DFT results

HSE06 hybrid DFT gives an Os dopant on a Hf site (Os_Hf) in baddeleyite-type hafnium oxide (charge 0, spin 1, about C1 symmetry, nucleus: O with 1 Os at 2.09 Å and 3 Hf at 2.16 to 2.29 Å, 2.09 Å from the atom with the most spin) a site-projected net spin of p character (PAW sphere) of 0.032 electrons. HSE06 hybrid DFT gives an Y dopant on a Zr site (Y_Zr) in monoclinic zirconia in No. 14 (charge 0, spin 1/2, about C1 symmetry, nucleus: O with 2 Zr at 2.17 to 2.19 Å and 1 Y at 2.37 Å, with the most spin) (remark: a lower, rearranged state exists) a site-projected net spin of p character (PAW sphere) of 0.654 electrons. HSE06 hybrid DFT gives an Al dopant on a B site (Al_B) in h-boron nitride (at the measured lattice, charge -1, spin 1/2, about Cs symmetry, nucleus: N with 3 B at 1.44 to 1.50 Å, 1.5 Å from the atom with the most spin) (remark: this charge is never the stable one) a site-projected net spin of p character (PAW sphere) of 0.043 electrons.